First-principles data

Crystal, System, Functional, Remark, e²qQ/h for ¹⁷O [MHz], net spin within the atom's Voronoi cell [electrons]
α-alumina, "Hf_Al–O_i complex, charge 0, spin 1/2, about C1 symmetry, nucleus: O with 3 Al at 1.84 to 1.98 Å and 1 O at 1.88 Å, with the most spin", r²SCAN on HSE06 geometries, this charge is never the stable one, -6.13, 0.509
m-zirconia, "Nb_Zr–Sc_Zr complex, charge +1, spin 1/2, about C1 symmetry, nucleus: O with 2 Zr at 2.05 Å and 1 Sc at 2.14 Å, 2.7 Å from the atom with the most spin", r²SCAN on HSE06 geometries, "a lower, rearranged state exists", 1.15, 0.071